Calculated properties

* As4 Ga2 Mg1 Si1 (I-42m), silicon-site vacancy (V_Si): r2SCAN with HSE06 band edges (remark: further charges may be stable) full width at half maximum of the emission band at room temperature for electron capture at charge +2 0.33 eV
* As1 Cd1 Ge1 P1 (I2_12_12_1), arsenic-site oxygen (O_As): r2SCAN with HSE06 band edges emission bandwidth at room temperature for hole capture by a center of charge 0 0.28 eV
* gallium vanadate (C2/m), oxygen-site fluorine (F_O), Wyckoff position 4i (0.37, 0, 0.3): r2SCAN with HSE06 band edges (remark: further charges may be stable) emission bandwidth at room temperature for hole capture by a center of charge 0 0.62 eV
* diarsenic pentoxide (P2_12_12_1), oxygen-site carbon (C_O), on the 4a site, fractional coordinates 0.21, 0.22, 0.25: r2SCAN with HSE06 band edges (remark: further charges may be stable) emission bandwidth at room temperature for hole capture by a center of charge -2 0.58 eV
* Rb2Na3ReO6 (C2/m), Na on Rb's site: r2SCAN with HSE06 band edges full width at half maximum of the emission band at room temperature for electron capture at charge +1 0.74 eV
* Al5 C3 N1 (P6_3mc), aluminum-site vacancy (V_Al), Wyckoff position 2b at (1/3, 2/3, 0.89): r2SCAN with HSE06 band edges (remark: further charges may be stable) emission bandwidth at room temperature for hole capture by a center of charge -3 0.43 eV
* Mg3 S4 Zn1 (P-43m), sulfur-site vacancy (V_S): r2SCAN with HSE06 band edges emission bandwidth at room temperature for hole capture by a center of charge +1 0.63 eV
* beta-digallium triselenide, gallium-site cerium (Ce_Ga), on the 4a site, fractional coordinates 0.03, 0.25, 0.5: r2SCAN with HSE06 band edges full width at half maximum of the emission band at room temperature for electron capture at charge +1 0.29 eV
* Mg1 O10 P2 Ti2 (P2_1/c), interstitial titanium (Ti_i): r2SCAN with HSE06 band edges (remark: further charges may be stable) full width at half maximum of the emission band at room temperature for electron capture at charge +3 0.58 eV
* LaGaOS2 (Pbcm), O vacancy: r2SCAN with HSE06 band edges (remark: further charges may be stable) emission bandwidth at room temperature for hole capture by a center of charge -2 0.41 eV
* MgZn2(AsO4)2 (P21/c), Si on As's site: r2SCAN with HSE06 band edges full width at half maximum of the emission band at room temperature for electron capture at charge 0 0.68 eV
* calcium peroxide (C2/c), hydrogen interstitial defect (H_i): r2SCAN with HSE06 band edges (remark: further charges may be stable) full width at half maximum of the emission band at room temperature for electron capture at charge 0 0.83 eV